DFT results

Within RPBE ΔSCF on r²SCAN+rVV10 geometries, a C atom (bonded to H, 2 C and Co; one of 5 alike) of intact adsorbed CoCp(CO)2 on bare Ru(0001) surface (surface concentration Γ = 0.99 nm⁻²) (remark: its lab check passed, but had no case like this; at best metastable, as a reacted form is lower) is found to have a core-level C 1s binding energy (from the Fermi level, calibrated to one measured line) of 284.43 eV. Within r²SCAN ΔSCF on r²SCAN+rVV10 geometries, a C atom (bonded to 3 H and C) of intact adsorbed EtOH on bare Cu(100) surface (surface concentration Γ = 0.99 nm⁻²) (remark: the hole is probably overscreened in this small cell) is found to have a core-level C 1s binding energy (from the Fermi level, calibrated to one measured line) of 285.04 eV. A C atom (in C6H10; bonded to 2 C, and to Si of the surface) of reacted 3-hexyne (turned into C6H10Cl (with Cl from the slab, on Si)) on Si(100)-(2×1) with the dangling bond of every dimer atom saturated by one Cl (surface concentration Γ = 0.85 nm⁻²) was studied in r²SCAN ΔSCF on r²SCAN+rVV10 geometries (remark: other products may be lower), where its core-level C 1s binding energy (from the vacuum level of the adsorbate-free surface, calibrated to one measured line) equals 289.27 eV. Within PBEsol ΔSCF on r²SCAN+rVV10 geometries, a C atom (in C5H9N2, which has no bond to the surface; bonded to H and 2 N) of reacted 1,3-dimethylimidazol-2-ylidene (turned into C5H9N2 (with H from the slab, with no bond to the surface)) on amorphous SiO$_2$ with 4.1 OH groups/nm² (surface concentration Γ = 0.69 nm⁻²) (remark: its lab check passed, but had no case like this; one small patch, and a learned potential made the glass; the surface is metastable, as it has a lower form; other products may be lower) is found to have a core-level C 1s binding energy (from the vacuum level of the adsorbate-free surface, calibrated to one measured line) of 292.95 eV. Within PBEsol ΔSCF on r²SCAN+rVV10 geometries, a C atom (bonded to H and 2 C; one of 3 alike) of intact adsorbed pyridine on Mo(110), with half a layer of O in threefold hollows (2×1) (coverage 0.89 per nm²) (remark: its lab check passed, but had no case like this) is found to have a core-level C 1s binding energy (from the Fermi level, calibrated to one measured line) of 284.66 eV. Within HSE06 ΔSCF on r²SCAN+rVV10 geometries, a C atom (bonded to O and 2 C, and to N of the surface) of intact adsorbed hexafluoroacetylacetone (enol) on (0001) surface of β-Si$_3$N$_4$ with NH$_2$ and NH coverages of 6.0 and 6.0 nm⁻² (surface concentration Γ = 0.67 nm⁻²) (remark: its lab check passed, but had no case like this; at best metastable, as a reacted form is lower) is found to have a core-level C 1s binding energy (from the vacuum level of the adsorbate-free surface, calibrated to one measured line) of 292.19 eV. A C atom (in C3H9Si; bonded to 3 H and Si; one of 3 alike) of reacted SiMe3Cl (split into C3H9Si (on O) and Cl (on Hf)) on hydroxylated m-HfO$_2$(001) slab with 7.6 bridge-bonded OH per nm² of surface (surface concentration Γ = 0.95 nm⁻²) was studied in PBEsol ΔSCF on r²SCAN+rVV10 geometries (remark: its lab check passed, but had no case like this; other products may be lower), where its core-level C 1s binding energy (from the vacuum level of the adsorbate-free surface, calibrated to one measured line) equals 288.86 eV. A C atom (bonded to H and C, and to Si and Co of the surface; one of 2 alike) of intact adsorbed C2H2 on clean CoSi$_2$(111) with the surface stacking sequence Si/Co/Si (surface concentration Γ = 0.91 nm⁻²) was studied in PBEsol ΔSCF on r²SCAN+rVV10 geometries (remark: its lab check passed, but had no case like this), where its core-level C 1s binding energy (from the Fermi level, calibrated to one measured line) equals 283.54 eV.